DFT results

compound & space group & case & theory & DOS near E$_{F}$ (about ±0.2 eV) [states/eV per atom] \\
\hline
Zr5Si & R32 & on the lattice of Ti5Si & vdW-DF2 & 0.902 \\